crystal & symmetry & case & method & remark & result \\
\hline
monoclinic AsBr2IZn3 & Pm, monoclinic & neutral native I interstitial, 28-atom cell, chemical potentials of the pure elements & r2SCAN+D4 & - & defect formation enthalpy ΔHf 1.1 eV \\
tetragonal MoO6V2 & P4_2/mnm, tetragonal & (001) facet, 16.5 Å slab & DFT (PBEsol) & doubtful & work function 4.4 eV \\